First-principles data

[GFN1-xTB (tight binding)] MoWS4 (R3m, rhombohedral), (0001)-plane biaxial strain: -1.2% (remark: doubtful: it relaxed to a cell whose proportions differ from the given one's by over 8%): harmonic mean of the directional hole effective masses = 0.724 m₀, energy relative to the unstrained structure = 3.501 meV/atom, average in-plane stress (σxx + σyy)/2 (tensile > 0) = -2.747 GPa
[TPSS] Ti2Hf2C3N (R3m, rhombohedral), 12 GPa: density of electronic states g(E) within roughly 0.2 eV on either side of the Fermi level = 0.176 states/eV per atom
[r²SCAN+D3(BJ)] HgCl (I4/mmm), -2% biaxial strain in the (100) plane: conduction-band effective mass = 0.50 m₀
[HSE06@PBE] Pt4Tl2Bi3Br3, sheet (remark: doubtful): CBM depth below vacuum = 3.70 eV
[r²SCAN] BaMn2SbBi (P3m1, trigonal), lattice parameters set to CaMn2SbBi values: net magnetic moment μ = 0.00 μ_B/atom
[PET-OMat-S (machine-learned potential)] CdCrTe2 (R3m, rhombohedral): volume = 33.2 A^3/atom
[GGA-PBEsol] V2ErYO8 (I-4, tetragonal), (001)-plane biaxial strain: +1.5%: volume = 11.8 A^3/atom
[vdW-DF] Ag10YK (P6/mmm, hexagonal), under uniaxial strain of +1.6% in the [1-100] direction: density of electronic states g(E) within roughly 0.4 eV on either side of the Fermi level = 0.416 states/eV per atom
[GGA-PBEsol] Ge2ZrTiO6 (Pmm2, orthorhombic): volume = 13.1 A^3/atom
[GGA-PBEsol] Cs4V2S5 (Cm), -2.4% biaxial strain in the (010) plane: maximum spin magnetic moment on a single atom = 1.407 Bohr magnetons, energy relative to the unstrained structure = 2.488 meV/atom, average in-plane stress (σxx + σyy)/2 (tensile > 0) = -0.461 GPa
[GGA-PBEsol] Cu3Ni2 (C2/m, monoclinic), (100)-plane biaxial strain: +1.5%: longest Ni bond length in the first coordination shell = 2.556 Å, strain perpendicular to the (100) plane = -1.322 %
[B3LYP] HfSSe (P3m1, trigonal): calculated lowest direct band-gap energy E_dir = 2.810 eV
[HSE] CrAgCs2Cl6 (P-3m1, trigonal), under uniaxial strain of -1% in the [11-20] direction: maximum spin magnetic moment on a single atom = 3.013 Bohr magnetons
[r²SCAN+rVV10] In2GaPAs2 (I-4m2, tetragonal) (remark: doubtful: it includes the strain energy of another functional's geometry): E_form = -0.35 eV atom⁻¹
[GGA-PBEsol] Zn2CdO3 (I-4m2, tetragonal) (remark: without LO-TO splitting): highest Γ-point phonon frequency = 511 cm^-1
[PBE+D3] NaLaAsI (P4/mmm): E_form = -1.41 eV atom⁻¹